Calculated properties

When the gas-phase reaction Hf(CH3O)(MeCp)2(CH3) + Si(NH2)4 → Hf(CH3O)(MeCp)(CH3)(NH2) + Si(NH2)3(cyclo[C(CH3)CHCHCHCH]) (second reactant: a molecular model of an amino group; surface modeled: silicon nitride) is calculated with ωB97M-V//ωB97X-D3(BJ) (remark: not checked against measurements), the ΔH_rxn at 298 K is 138.1 kJ mol⁻¹, the Gibbs free energy of the products relative to the reactants at 100 °C and 1 bar is 115.9 kJ mol⁻¹, the Gibbs free energy of the products relative to the reactants at 200 °C and 1 bar is 110.5 kJ mol⁻¹, the Gibbs free energy of the products relative to the reactants at 300 °C and 1 bar is 105.1 kJ mol⁻¹ and the Gibbs free energy of the products relative to the reactants at 400 °C and 1 bar is 99.8 kJ mol⁻¹.
When gaseous MoCl5(NMe3) (name: pentachloro(trimethylamine)molybdenum) is calculated with G0W0@ωB97X-D3(BJ)//ωB97X-D3(BJ) (remark: not checked against measurements), the binding energy of the occupied level numbered 7 from the HOMO, degenerate sets counted once is 11.2 eV, the binding energy of the occupied level numbered 8 from the HOMO, degenerate sets counted once is 12.1 eV, the binding energy of the occupied level numbered 9 from the HOMO, degenerate sets counted once is 12.4 eV, the binding energy of the occupied level numbered 10 from the HOMO, degenerate sets counted once is 12.7 eV, the binding energy of the occupied level numbered 11 from the HOMO, degenerate sets counted once is 13.2 eV and the binding energy of the occupied level numbered 12 from the HOMO, degenerate sets counted once is 13.3 eV.